Within PBEsol, layered hexagonal (held flat) Al0.75Sc0.25N with Ga on 8.33% of the cation sites (clamped to the wurtzite phase's (0001) plane at +3% biaxial strain, one quasi-random Al32Sc12Ga4N48 cell) (remark: not checked against measurements) is found to have a film energy relative to the wurtzite-type film of 94.1 meV per formula unit.

Within r2SCAN+rVV10, scandium-doped AlN, hexagonal BN-like polymorph with planarity enforced, 16.7% cation-site doping (0% biaxial strain relative to the wurtzite phase's (0001) plane, one Al40Sc8N48 SQS cell) (remark: not checked against measurements) is found to have a film energy relative to the wurtzite-type film of 330.3 meV per formula unit.

Within HSE06 on r2SCAN+rVV10 geometries, Mg-Ta co-doped h-BN-like AlN (25% Mg, 12.5% Ta of cation sites), constrained to be planar (+3% biaxial strain relative to the wurtzite phase's (0001) plane, one Al30Mg12Ta6N48 SQS cell) (remark: not checked against measurements) is found to have a film energy relative to the wurtzite-type film of 55.0 meV per formula unit.

Within HSE06 on r2SCAN+rVV10 geometries, layered hexagonal (held flat) AlN with Y on 16.7% of the cation sites (clamped to the wurtzite phase's (0001) plane at +3% biaxial strain, one quasi-random Al40Y8N48 cell) (remark: not checked against measurements) is found to have a film energy relative to the wurtzite-type film of 216.9 meV per formula unit.

scandium-doped GaN, hexagonal BN-like polymorph with planarity enforced, 16.7% cation-site doping (-3% biaxial strain relative to the wurtzite phase's (0001) plane, one Ga40Sc8N48 SQS cell) was studied in PBEsol (remark: not checked against measurements), where its film energy relative to the wurtzite-type film equals 569.2 meV per formula unit.

boron-doped Al0.75Sc0.25N, hexagonal BN-like polymorph with planarity enforced, 8.33% cation-site doping (-3% biaxial strain relative to the wurtzite phase's (0001) plane, one Al32Sc12B4N48 SQS cell) was studied in r2SCAN (remark: not checked against measurements), where its film energy relative to the wurtzite-type film equals 347.6 meV per formula unit.

lanthanum-doped GaN, hexagonal BN-like polymorph with planarity enforced, 16.7% cation-site doping (+1% biaxial strain relative to the wurtzite phase's (0001) plane, one Ga40La8N48 SQS cell) was studied in HSE06 on r2SCAN+rVV10 geometries (remark: not checked against measurements), where its film energy relative to the wurtzite-type film equals 421.0 meV per formula unit.

Within LDA, gadolinium-doped GaN, hexagonal BN-like polymorph with planarity enforced, 8.33% cation-site doping (-1% biaxial strain relative to the wurtzite phase's (0001) plane, one Ga44Gd4N48 SQS cell) (remark: not checked against measurements) is found to have a film energy relative to the wurtzite-type film of 557.9 meV per formula unit.

boron-doped GaN, hexagonal BN-like polymorph with planarity enforced, 8.33% cation-site doping (+1% biaxial strain relative to the wurtzite phase's (0001) plane, one Ga44B4N48 SQS cell) was studied in PBEsol (remark: not checked against measurements), where its film energy relative to the wurtzite-type film equals 434.8 meV per formula unit.

layered hexagonal (held flat) Al0.75Sc0.25N with Y on 16.7% of the cation sites (clamped to the wurtzite phase's (0001) plane at +3% biaxial strain, one quasi-random Al28Sc12Y8N48 cell) was studied in r2SCAN (remark: not checked against measurements), where its film energy relative to the wurtzite-type film equals 109.8 meV per formula unit.

gallium-doped Al0.67Sc0.33N, hexagonal BN-like polymorph with planarity enforced, 16.7% cation-site doping (-3% biaxial strain relative to the wurtzite phase's (0001) plane, one Al24Sc16Ga8N48 SQS cell) was studied in HSE06 on r2SCAN+rVV10 geometries (remark: not checked against measurements), where its film energy relative to the wurtzite-type film equals 491.5 meV per formula unit.

scandium-doped GaN, hexagonal BN-like polymorph with planarity enforced, 41.7% cation-site doping (+2% biaxial strain relative to the wurtzite phase's (0001) plane, one Ga28Sc20N48 SQS cell) was studied in PBEsol (remark: not checked against measurements), where its film energy relative to the wurtzite-type film equals 142.0 meV per formula unit.